Computed values

When a defect pair of La replacing Hf and interstitial Cu in baddeleyite-type HfO2 (net spin 1 μB at charge -1 and 0 μB at charge -2) is calculated with HISS + one-dimensional multiphonon theory with HSE06 coupling (remark: one charge is never the lowest (negative U); such values missed their lab check badly, and real capture can be far faster), the direct NMP electron capture cross section, 300 K, charge state -1 is 2.8e-16 cm².
We ran HSE06 + one-dimensional multiphonon theory on Ge on Si's site next to S on C's site in 4H-SiC (P63mc) (on the hexagonal site of C and the hexagonal site of Si, net spin 1 μB at charge +1 and 0 μB at charge 0) (remark: the pair isn't bound at some charges; from an extrapolated curve; near or past the s-wave limit, so it only shows fast capture; such values missed their lab check badly, and real capture can be far faster) and found that its direct NMP electron capture cross section, 300 K, charge state +1 is 3.3e-13 cm², its direct NMP electron capture cross section, 150 K, charge state +1 is 6.6e-13 cm², its direct NMP electron capture cross section, 450 K, charge state +1 is 2.2e-13 cm², its direct multiphonon rate coefficient for electron capture at T = 300 K into the defect with initial charge q = +1 is 6.6e-06 cm³/s and its thermal activation energy of σ_n near 300 K, electron capture at q = +1 is -0.03 eV.
When a defect pair of N replacing O and a vacancy on the Zn sublattice in ZnO (net spin 2 μB at charge -1 and 1 μB at charge -2) is calculated with HSE06 + one-dimensional multiphonon theory (remark: one charge is never the lowest (negative U); the carrier changes its orbital on the way; from an extrapolated curve; other routes probably dominate; depends on where the coupling is taken; such values missed their lab check badly, and real capture can be far faster), the direct MPE hole capture cross section at 300 K (initial charge -2) is 8.7e-17 cm², the direct MPE hole capture cross section at 150 K (initial charge -2) is 5.6e-17 cm², the direct MPE hole capture cross section at 450 K (initial charge -2) is 1.7e-16 cm², the C_p (300 K, direct multiphonon capture, defect charge q = -2 before capture) is 7.8e-10 cm³/s and the E_a(σ_p) near 300 K, q = -2 before capture is 0.04 eV.
We ran HISS + one-dimensional multiphonon theory with HSE06 coupling on Pt on Si's site next to Te on Si's site in diamond cubic Si (Fd-3m) (net spin 0 μB at charge +2 and 1 μB at charge +1) (remark: such values missed their lab check badly, and real capture can be far faster) and found that its direct MPE hole capture cross section at 300 K (initial charge +1) is 1.2e-16 cm².